First-principles data

CuFeSe2 (P-42m)
functional: r²SCAN
gravimetric heat capacity at constant volume (298 K): 0.341 J/(g K)